With PBEsol (partly with r2SCAN force constants) + T-matrix and Boltzmann transport, we obtain for a Si atom occupying an In lattice site (SiIn) in rhombohedral indium gallium zinc oxide in R3m, #160 (ordered model, q = +1, n_def = 1×10²⁰ cm⁻³, without phonon-carrier scattering) (remark: the same calculation in r2SCAN missed its lab check on dopants that give free carriers; the real, disordered material conducts heat much less well) an avg. phonon-defect scattering rate (ΔM only, f = 3 THz) of 11 ns⁻¹.